Within PBE+U, As2MnO9Sr2 [C2/c, no. 15] is found to have a lattice constant a of 7.569 Å, a lattice constant b of 16.39 Å, a lattice constant c of 6.967 Å and a β of the conventional cell of 120.7 °.
Bi2Te2Se [R-3m] (-1.5% biaxial strain in the (0001) plane) was studied in PBE+D3(BJ), where its lattice constant a equals 4.234 Å, its lattice constant c equals 30.24 Å, its density equals 7.982 g/cm³, its mean distance to the nearest neighbour equals 3.046 Å, its shortest distance from Se to its first shell of neighbours equals 3.072 Å and its longest distance from Se to its first shell of neighbours equals 3.072 Å. As measured, unstrained Bi2Te2Se (R-3m) has a = 4.28, c = 29.86 Å. As measured, unstrained Bi2Te2Se (kawazulite, R-3m) has a density of 8.08 g/cm³ (calculated from X-ray cell).
Within PBE, LaPtInSi2 [Pmm2] is found to have a lattice constant a of 4.375 Å, a lattice constant b of 4.532 Å, a lattice constant c of 10.39 Å, a density of 8.139 g/cm³, a mean distance to the nearest neighbour of 2.662 Å and a shortest distance from Si to its first shell of neighbours of 2.430 Å.
wurtzite CSi was studied in PBE, where its lattice constant a equals 3.090 Å, its lattice constant c equals 5.072 Å, its density equals 3.175 g/cm³ and its mean distance to the nearest neighbour equals 1.892 Å. When CSi (P63mc) is measured, a = 3.079, c = 5.053 Å (2H wurtzite, single crystal, X-ray diffraction) and the density is 3.18 g/cm³ (α (2H), single crystal, whiskers).
Within PBEsol, GeIr2Si2 [I4/mmm, no. 139] (+1.5% biaxial strain in the (001) plane) is found to have a lattice constant a of 4.137 Å, a lattice constant c of 9.385 Å, a density of 10.61 g/cm³, a mean distance to the nearest neighbour of 2.506 Å, a shortest distance from Ge to its first shell of neighbours of 3.128 Å and a longest distance from Ge to its first shell of neighbours of 3.146 Å.
Within PBE+U, LiCr2IO6 [P-31m] is found to have a lattice constant a of 5.023 Å and a lattice constant c of 4.978 Å.
Within PBE, PtNi3Si4 [R3] (-1.5% biaxial strain in the (0001) plane) is found to have a lattice constant a of 6.462 Å, a lattice constant c of 8.155 Å, a density of 8.168 g/cm³, a mean distance to the nearest neighbour of 2.383 Å, a shortest distance from Pt to its first shell of neighbours of 2.478 Å and a longest distance from Pt to its first shell of neighbours of 2.852 Å.
GeSi2 [Imm2, no. 44] (at 2 GPa) was studied in PBEsol, where its lattice constant a equals 3.878 Å, its lattice constant b equals 11.61 Å, its lattice constant c equals 5.470 Å, its density equals 3.473 g/cm³, its mean distance to the nearest neighbour equals 2.354 Å and its shortest distance from Si to its first shell of neighbours equals 2.336 Å.